Computed values

* Os3AlSi2 in P-3m1, (10-10) surface plane: DFT-r2SCAN work function 4.82 eV
* TaWSe4 in P3m1: r2SCAN+D4 volume 21.7 Å³ per atom
* SrCaGaTaO6 in Pc: DFT-r2SCAN density 6.63 g/cm³, energy above competing phases 14 meV/atom, cohesive energy 6.21 eV/atom
* TiMnGe in P-62m: DFT-r2SCAN magnetic moment 0.86 μB per atom